Crystal  Space group  Functional  Electron band mass [m₀]
monoclinic NaMn(AsO4)(CO3)  No. 4  r²SCAN+U  2.00
monoclinic SrSn5Se6  No. 12  r²SCAN+rVV10  0.15
RbPb2LaBr8  P2/m  r²SCAN+rVV10  0.78
triclinic CsH2ICl8  No. 2  r²SCAN+rVV10  1.70
monoclinic TlHgIF2  No. 11  r²SCAN+rVV10  0.57
monoclinic CrUSe4  No. 10  r²SCAN+rVV10  4.80
monoclinic Rb2TeCl4F2  No. 12  r²SCAN+rVV10  1.10
rhombohedral CrC3N3H6S6  No. 148  r²SCAN+rVV10  2.20
Rb3HBrCl  P21/m  r²SCAN+rVV10  0.97
monoclinic Hf(SeO3)2  No. 14  DFT-r2SCAN  1.10
CsYGeBr6  P312  r²SCAN+rVV10  2.30
monoclinic Bi2W3O10(TeO3)2  No. 15  DFT-r2SCAN  4.80
Zn4OS3  P-43m  DFT-r2SCAN  0.21
RbLuO2  R-3m  DFT-r2SCAN  0.56
RbCaP3O9  P-6c2  DFT-r2SCAN  0.54
C14H10Cl2N2  P21/c  r²SCAN+rVV10  6.70